| Compound | Symmetry | Functional | Remark | Maximum zone-center phonon frequency (no LO-TO splitting) [cm-1] |
|---|---|---|---|---|
| LiTiPdGa | No. 216 | BEEF-vdW | without LO-TO splitting | 449 |